First-principles data

[VASP (PBEsol, Makov-Payne)] threefold vacancy in HfO2 at Δμ(O) = −3.9 eV: relaxation energy of the first added electron = 1.08 eV, effective Hubbard U of the defect = 0.479 eV, E_bind = 0.000 eV
[VASP (PBEsol, Makov-Payne)] threefold-coordinated oxygen vacancy adjacent to Si and La in ZrO2 at Δμ(O) = −3 eV: relaxation energy of the first added electron = 0.936 eV, optical trap depth E_opt for the first electron = 1.37 eV, effective Hubbard U of the defect = -0.409 eV, E_bind = 1.97 eV
[VASP (HSE06 single points, Freysoldt)] fourfold vacancy in Y2O3 at Δμ(O) = −4 eV: relaxation energy of the first added electron = 0.970 eV, optical trap depth E_opt for the first electron = 3.68 eV, E_bind = 0.000 eV